| crystal | symmetry | system | theory | remark | result |
|---|---|---|---|---|---|
| monoclinic HfO2 | - | titanium atom occupying a hafnium lattice site paired with a lutetium atom occupying a hafnium lattice site, charge +1, spin 1, about C1 symmetry, nucleus: O with 2 Hf at 2.00 to 2.13 Å and 1 Lu at 2.14 Å, 5.24 Å from the atom with the most spin | PBEsol on HSE06 geometries | - | ¹⁷O A_iso -4.10 MHz; ¹⁷O anisotropic HFCC A_aniso (A∥ = A_iso + 2A_aniso) -5.74 MHz; eQV_zz/h at the ¹⁷O nucleus -1.27 MHz; site spin magnetisation (Voronoi-cell integration) 0.080 electrons |
| monoclinic ZrO2 | P21/c | Nb on Zr's site next to Sr on Zr's site, charge 0, spin 1/2, about C1 symmetry, nucleus: O with 2 Zr at 2.04 to 2.10 Å, 1 O at 2.09 Å and 1 Sr at 2.38 Å, with the most spin | DD-PBE0 on HSE06 geometries | this charge is never the stable one | ¹⁷O A_iso -51.6 MHz; ¹⁷O anisotropic HFCC A_aniso (A∥ = A_iso + 2A_aniso) -85.9 MHz; eQV_zz/h at the ¹⁷O nucleus -8.50 MHz; site spin magnetisation (Voronoi-cell integration) 0.529 electrons |
| α-Al2O3 | - | zinc atom occupying an aluminum lattice site paired with a carbon atom occupying an oxygen lattice site, charge -1, spin 1, about C1 symmetry, nucleus: O with 3 Al at 1.81 to 1.97 Å and 1 Zn at 2.16 Å, 2.64 Å from the atom with the most spin | DD-PBE0 on HSE06 geometries | - | ¹⁷O A_iso -21.2 MHz; ¹⁷O anisotropic HFCC A_aniso (A∥ = A_iso + 2A_aniso) -5.79 MHz; eQV_zz/h at the ¹⁷O nucleus 2.23 MHz; site spin magnetisation (Voronoi-cell integration) 0.070 electrons |
| beta-Ga2O3 | C2/m, no. 12 | gallium monovacancy paired with a tin atom occupying a gallium lattice site, charge -1, spin 1/2, on the Ga site with 4 O at a mean 1.84 Å and the Ga site with 4 O at a mean 1.84 Å, about Cs symmetry, nucleus: O with 3 Ga at 1.86 to 2.04 Å, 2.73 Å from the atom with the most spin, mean of 2 alike | HSE06 | this charge is never the stable one | ¹⁷O A_iso -3.40 MHz; ¹⁷O anisotropic HFCC A_aniso (A∥ = A_iso + 2A_aniso) -5.09 MHz; eQV_zz/h at the ¹⁷O nucleus -2.51 MHz; quadrupolar asymmetry parameter ηQ 0.44; site spin magnetisation (Voronoi-cell integration) 0.026 electrons; s contribution to the site's PAW-sphere spin magnetisation 0.001 electrons |
| ordered Hf0.5Zr0.5O2 | Pc, no. 7 | yttrium atom occupying a hafnium lattice site paired with a fluorine atom occupying an oxygen lattice site, polar orthorhombic phase, Hf and Zr in alternate (001) planes, charge -1, spin 1/2, on the O site with 1 Hf and 2 Zr at a mean 2.11 Å, about C1 symmetry, nucleus: O with 2 Zr at 2.14 to 2.17 Å and 2 Hf at 2.14 to 2.19 Å, 2.17 Å from the atom with the most spin | r2SCAN on HSE06 geometries | this charge is never the stable one; in a test radical the isotropic part was over 25% off the all-electron value | ¹⁷O A_iso -8.19 MHz; ¹⁷O anisotropic HFCC A_aniso (A∥ = A_iso + 2A_aniso) -6.81 MHz |
| low quartz (SiO2) | - | interstitial copper paired with a hafnium atom occupying a silicon lattice site, charge +2, spin 1/2, about C1 symmetry, nucleus: O with 2 Si at 1.62 to 1.65 Å, 2.61 Å from the atom with the most spin | PBEsol on HSE06 geometries | - | ¹⁷O A_iso -10.9 MHz; ¹⁷O anisotropic HFCC A_aniso (A∥ = A_iso + 2A_aniso) -3.86 MHz; eQV_zz/h at the ¹⁷O nucleus -4.59 MHz; site spin magnetisation (Voronoi-cell integration) 0.021 electrons |
| HfSiO4 | I4_1/amd, no. 141 | interstitial hydrogen paired with an aluminum atom occupying a silicon lattice site, charge +1, spin 1/2, about C1 symmetry, nucleus: O with 1 Si at 1.63 Å and 2 Hf at 2.11 to 2.31 Å, 2.83 Å from the atom with the most spin | DD-PBE0 on HSE06 geometries | - | ¹⁷O A_iso -3.94 MHz; ¹⁷O anisotropic HFCC A_aniso (A∥ = A_iso + 2A_aniso) -4.13 MHz; site spin magnetisation (Voronoi-cell integration) 0.021 electrons |
| MgO | Fm-3m | Ga on Mg's site next to Ga on Mg's site, charge -1, spin 1/2, about C2h symmetry, nucleus: O with 5 Mg at 2.07 to 2.14 Å and 1 Ga at 2.16 Å, 2.16 Å from the atom with the most spin, mean of 2 alike | HSE06 | this charge is never the stable one | ¹⁷O A_iso -49.7 MHz; ¹⁷O anisotropic HFCC A_aniso (A∥ = A_iso + 2A_aniso) -6.14 MHz; eQV_zz/h at the ¹⁷O nucleus -1.27 MHz; quadrupolar asymmetry parameter ηQ 0.22; site spin magnetisation (Voronoi-cell integration) 0.040 electrons; s contribution to the site's PAW-sphere spin magnetisation 0.005 electrons |